Calculated properties

[PBEsol on rescaled r2SCAN geometries] cubic Rh [No. 225], decohesion at a (111) layer of indium atoms substituting for rhodium, 4.0 In atoms/nm² (1 per 4 primitive surface cells), charge-neutral supercell, cleaved between atomic layers 2.19 Å apart (remark: the same calculation in r2SCAN missed its lab check; may be of another magnetic state): change in relaxed work of separation per In atom (bulk-to-surface segregation energy, negative if embrittling) = -1.26 eV, relative change in relaxed W_sep vs. the pure crystal = -16.6 %